First-principles data

Within PBEsol on r2SCAN+rVV10 geometries, Ruddlesden-Popper Ba4Hf3O10 ((001) film at 0% biaxial strain, space group I4/mmm, the ideal Ruddlesden-Popper cell's axes a ≤ b) (remark: not checked against measurements) is found to have a mean Born effective charge Z*aa of O of -2.80 e, an average Z*bb(O) of -2.80 e and an average dynamical effective charge of oxygen in the c direction of -2.80 e.
Within G0W0@ωB97X-D3(BJ)//ωB97X-D3(BJ), gaseous RuO2Cl2 (name: dichlorodioxoruthenium) (remark: not checked against measurements) is found to have an IE of occupied level 13, numbered from the top with degenerate levels merged of 25.4 eV, an IE of occupied level 14, numbered from the top with degenerate levels merged of 29.9 eV and an IE of occupied level 15, numbered from the top with degenerate levels merged of 30.7 eV.
Within optB86b-vdW on r2SCAN geometries, niobium diffusing by the vacancy mechanism in Ta₂C (P-3m1, no. 164) (Ta-site substitutional–vacancy pair, vacancy also on the Ta site) (remark: not checked against measurements) is found to have a binding energy of the solute–vacancy pair (positive values mean binding) of 0.07 eV.
Within BEEF-vdW on rev-vdW-DF2 geometries, an ordered monolayer of the thiol C8H18S (R-SH → RS* + ½ H2, R = octyl) on clean nickel (111) surface (remark: this kind of calculation missed its lab check) is found to have a most favourable monolayer density in terms of energy per molecule (of 3.85, 4.81 and 5.5) of 5.50 molecules/nm².